Computed values

AgBiSe3 (space group Cmcm) was studied in r2SCAN+rVV10, where its occupied Se 4p band center relative to the Fermi level equals -3.29 eV.
Ca6PdAg3 (space group P21/m) was studied in r2SCAN meta-GGA, where its shortest Ag–Ag distance equals 2.83 Å, its distance between the nearest palladium and silver atoms equals 2.94 Å, its distance between the nearest calcium and palladium atoms equals 2.98 Å and its distance between the nearest calcium and silver atoms equals 2.99 Å.
FeCoB2 (space group Amm2) was studied in r2SCAN meta-GGA, where its cell volume per atom equals 8 Å3/atom.
Within r2SCAN meta-GGA, Cu6TaNbSe8 (space group F-43m) is found to have a shear modulus of 24.6 GPa, an E-modulus of 60.8 GPa, a transverse contraction ratio of 0.23, a crystal density of 5.88 g/cm³, a bulk modulus of 38.0 GPa and an elastic anisotropy index Aᵁ of 0.27.
Within r2SCAN+rVV10, La6As3P2S (space group C2/m) is found to have an EFG tensor eigenvalue Vzz for P of -0.28 ×10²¹ V/m², a ηQ(P) of 0.92, an EFG tensor eigenvalue Vzz for S of 0.59 ×10²¹ V/m², a ηQ(S) of 0.65, a magnitude of e²qQ/h at the S site of 0.989 MHz and a highest zero-field quadrupole resonance frequency of the S nuclei of 0.529 MHz.
CdPuF5 (space group C2/c) was studied in r2SCAN meta-GGA, where its ΔEf equals -3.3 eV/atom.
Within r2SCAN+rVV10, Rb2Ag2ThS4 (space group C2/m) is found to have a calculated min. direct gap (incl. SOC) of 1.84 eV.
Cs2Ag2Cd (space group R-3m) was studied in r2SCAN+rVV10, where its ħω_p equals 3.52 eV, its √⟨v_F²⟩ equals 6.91 ×10⁵ m/s, its product of resistivity and mean free path equals 29.0 ×10⁻¹⁶ Ω m², its smallest principal plasma frequency equals 1.81 eV, its largest principal plasma frequency equals 4.12 eV and its resistivity–mean free path product along the best axis equals 22.1 ×10⁻¹⁶ Ω m².
ScZrPt2 (space group Cmcm) was studied in r2SCAN meta-GGA, where its scandium 3d density of states at the Fermi energy per eV per scandium atom equals 0.49, its zirconium 4d density of states at the Fermi energy per eV per zirconium atom equals 0.73 and its platinum 5d density of states at the Fermi energy per eV per platinum atom equals 0.17.
Ti4AlSnN2 (space group P-6m2) was studied in r2SCAN meta-GGA, where its reflectance at a wavelength of 450 nm equals 50 %, its reflectance at a wavelength of 550 nm equals 53 %, its reflectance at a wavelength of 633 nm equals 51 % and its reflectance at a wavelength of 650 nm equals 51 %.
SrAg2SiSeS3 (space group P1) was studied in r2SCAN+SOC, where its SOC-induced valence-band spin splitting equals 0.00 meV, its conduction band spin-splitting energy equals 0.00 meV and its spin-splitting parameter α of the conduction band equals 0.05 eV Å.
Within r2SCAN meta-GGA, Sr3SbBO3 (space group P63/mmc) is found to have a mean Sr Bader volume of 19.2 Å³, a mean Sb Bader volume of 61.2 Å³, a mean B Bader volume of 1.8 Å³ and a mean O Bader volume of 16.2 Å³.
Within r2SCAN meta-GGA, Ti8C4ON3 (space group R-3m) is found to have a reflectance trough wavelength of 550 nm and a reflectance at the dip minimum of 29 %.
C11H14O4 (space group P21) was studied in r2SCAN+rVV10, where its energy above hull (E_hull) equals 192 meV/atom, its atomization energy per atom equals 4.76 eV/atom and its crystal density equals 1.48 g/cm³.
Within r2SCAN meta-GGA, CaLaFeMoO6 (space group Pc) is found to have a Curie temp. of 404 K, a magnetic ordering temperature in the mean-field approximation of 566 K, a Weiss temperature of -303 K, a bandwidth of spin-wave excitations of 208 meV, a spin stiffness D of 489 meV Å² and a micromagnetic exchange stiffness of 4.8 pJ/m.
Within r2SCAN meta-GGA, Rb3Y3PtO8 (space group R-3m) is found to have a DOS effective mass md* of the conduction band of 2.1 m_0, a CB effective density of states at 300 K of 7.7e+19 per cm³, an energy distance from the lowest conduction band to the next of 0.67 eV, an effective mass of a hole (m*h) of 2.5 m_0, a density-of-states mass md* for holes of 6.0 m_0 and a VB effective density of states at 300 K of 3.7e+20 per cm³.
YSc2RhGa3Ge2 (space group Amm2) was studied in r2SCAN meta-GGA, where its EFG tensor eigenvalue Vzz for Rh equals 3.47 ×10²¹ V/m², its ηQ(Rh) equals 0.70, its EFG tensor eigenvalue Vzz for Ge equals -9.36 ×10²¹ V/m², its ηQ(Ge) equals 0.20, its magnitude of e²qQ/h at the Ge site equals 44.4 MHz and its highest zero-field quadrupole resonance frequency of the Ge nuclei equals 7.37 MHz.
perovskite DyFeO3 was studied in r2SCAN+U, where its CBM effective mass equals 3.70 m_0.
Within r2SCAN meta-GGA, Bi4CoS7 (space group C2/m) is found to have an EFG tensor eigenvalue Vzz for Co of 10.4 ×10²¹ V/m², a ηQ(Co) of 0.35, a magnitude of e²qQ/h at the Co site of 106 MHz and a highest zero-field quadrupole resonance frequency of the Co nuclei of 22.4 MHz.
Within r2SCAN meta-GGA, CaLu2O4 (space group Fd-3m) is found to have a calculated energy gap of 4.2 eV.
Within r2SCAN meta-GGA, Sc2Co2Zn15 (space group R-3m) is found to have a magnetic moment per atom of 0.0 Bohr magnetons per atom.
KSnBrF2 (space group P21/m) was studied in r2SCAN+rVV10, where its cell volume per atom equals 24 Å3/atom.
Within r2SCAN meta-GGA, K2LiNbO4 (space group P21/c) is found to have a mean K Bader volume of 19.4 Å³, a mean Li Bader volume of 3.2 Å³, a mean Nb Bader volume of 11.9 Å³ and a mean O Bader volume of 19.1 Å³.
Within r2SCAN meta-GGA, Pd2CuAu4 (space group C2/m) is found to have a resistivity × MFP, worst axis of 14.9 ×10⁻¹⁶ Ω m².